Computed values

a CdZrCSe(11-20) slab (P3m1) (6.0 Å thick) was studied in DFT-PBE, where its electron affinity equals 2.5 eV.
The (001) surface of Ruddlesden-Popper Ba2SnO4 (I4/mmm) (19.9 Å film) was studied in HSE06@PBE, where its electron affinity equals 1.0 eV.
a TiSiC2(11-20) slab (P3m1) (6.5 Å thick) was studied in DFT-PBEsol, where its electron affinity equals 3.5 eV.
Within DFT (LDA), an ordered Ga0.5Al0.5N(11-20) slab (P3m1) (6.3 Å thick) is found to have an electron affinity of 3.9 eV.
Within DFT-PBEsol, the (100) surface of Al2PAs (Pmn21) (9.9 Å film) is found to have an electron affinity of 4.7 eV.
Within HSE06@PBE, a Ta2O5(010) slab (Cmmm) (13.0 Å thick) is found to have an electron affinity of 4.0 eV. When Ta2O5 (phase not stated) is measured, the electron affinity is 3.3 eV.
an ordered In0.5Ga0.5As(11-20) slab (P3m1) (6.2 Å thick) was studied in DFT-PBEsol, where its electron affinity equals 4.4 eV.
Within DFT-PBEsol, a sheet of ordered AlSe0.5S0.5 is found to have an electron affinity of 4.1 eV.
Within HSE06@PBE, an Al2GaAs3(010) slab (Imm2) (6.1 Å thick) is found to have an electron affinity of 4.6 eV.
The (11-20) surface of MgPbSSe (R3m) (6.1 Å film) was studied in DFT-PBE, where its electron affinity equals 3.8 eV.
Within DFT-HSE06, a 4H-Ge(0001) slab (P63/mmc) (H-passivated thin film, t = 13.2 Å) is found to have an electron affinity of 3.7 eV.
Within DFT-PBE, a SiO2(010) slab (Cc) (8.8 Å thick) is found to have an electron affinity of 5.0 eV. Experimentally, SiO2 (amorphous) has an electron affinity of 0.9 eV (300 K, approximate).